At the r2SCAN+rVV10 level, a freestanding HfO2 membrane with (101) faces and 2 cation layers, derived from the tetragonal P42/nmc polymorph (indexed on a 3.6 × 3.6 × 5.2 Å cell, in-plane lattice relaxed, with areas as cut, bare) (remark: not checked against measurements; the film left that phase as it relaxed, and what it became depends on the search) shows a ⟨M–O⟩ bond length of 3-coordinated surface O atoms of 2.14 Å, a ⟨q_Bader⟩ of surface O_3c of -1.33 e, a ⟨M–O⟩ bond length of 4-coordinated surface O atoms of 2.14 Å and a ⟨q_Bader⟩ of surface O_4c of -1.33 e.
According to r2SCAN+rVV10, a free-standing (111) film of 4 cation layers cut from cubic (Fm-3m) ZrO2 (bare, held to its symmetry) (remark: not checked against measurements; keeps its phase only while its symmetry is held) has a ⟨M–O⟩ bond length of 3-coordinated surface O atoms of 2.22 Å, a ⟨q_Bader⟩ of surface O_3c of -1.35 e, a ⟨M–O⟩ bond length of 4-coordinated surface O atoms of 2.19 Å and a ⟨q_Bader⟩ of surface O_4c of -1.35 e.
According to r2SCAN+rVV10, a vacuum-separated Hf0.5Zr0.5O2 (-111) slab containing 5 cation layers and constructed from the monoclinic structure (space group P21/c) (Hf and Zr in alternate planes, with 5 H2O taken up on each face per 44 Å² cell) (remark: not checked against measurements; some molecules are loosely bound and turn easily; sensitive to the arrangement of H) has a mean d(M–O_3c) on the higher-E_vac face of 2.13 Å, an average net Bader charge of O with 3 cation neighbors at the face with the higher E_vac of -1.32 e, a mean d(M–O_4c) on the higher-E_vac face of 2.19 Å, an average net Bader charge of O with 4 cation neighbors at the face with the higher E_vac of -1.35 e, an average bond length of 1-fold cation-coordinated OH at the termination with the higher vacuum level of 2.13 Å and a ⟨q_Bader⟩ for OH coordinated by 1 cation on the higher-E_vac surface of -0.68 e.